First-principles data

According to RPBE//rev-vdW-DF2, the Ru(0001) surface step EtC₅H₄(a) + O(a) → cyclo[C(CHCH3)CHCHCHCH](a) + OH(a) has an E_act vs. separately adsorbed reactants of 1.34 eV.
According to RPBE//rev-vdW-DF2, *N2H4 + *F → *NH2NH + *HF on Mo(110) (remark: a lower minimum lies just before the saddle) has an E_act vs. separately adsorbed reactants of 0.80 eV.